Simulation summary

| Crystal | Space group | Case | Functional | Result | expt. |
|---|---|---|---|---|---|
| Ti<sub>2</sub>AlN MAX phase | - | -0.8% axial strain in the [0001] direction | PET-OMat-S (machine-learned potential) | E<sub>strain</sub> 0.665 meV per atom; uniaxial normal stress (compression negative) -1.983 GPa | - |
| Ti3Ag3Pd2 | R-3m | - | PBEsol | net magnetic moment μ 0.0 μB/atom | - |
| CsBrF<sub>2</sub> | P6<sub>3</sub>/mmc | - | WC | E<sub>form</sub> -1.8 eV/atom | - |
| SrMg<sub>2</sub>As<sub>2</sub>O<sub>8</sub> | R-3 | - | PBEsol | E<sub>form</sub> -2.2 eV/atom | - |
| ordered NaI<sub>1.5</sub>Br<sub>0.5</sub> | C2/m | - | optB86b-vdW | calculated energy band gap 1.5 eV | - |
| Mg<sub>2</sub>Cu<sub>2</sub>BiSb (magnesium copper bismuth antimonide) | P-4m2 | - | r2SCAN | theoretical density 6.814 g/cm3; mean nearest-neighbour distance 2.703 Å; lattice parameter a 4.435 Å; cell parameter along the c axis 12.55 Å; average Mg-site bond length (4 nearest neighbors) 2.717 Å | - |
| BiTe | P4/mmm | - | r2SCAN | theoretical density 8.306 g/cm3; mean nearest-neighbour distance 3.226 Å; lattice parameter a 4.563 Å; cell parameter along the c axis 3.232 Å; shortest Bi nearest-neighbor distance 3.226 Å | BiTe (tsumoite, P-3m1): density 8.23 g/cm³ (calculated from X-ray cell) |
| LiTiRhGe (lithium titanium rhodium germanide) | F-43m | - | r2SCAN | lowest zone-center optical phonon frequency (negative if imaginary) 194.8 1/cm | - |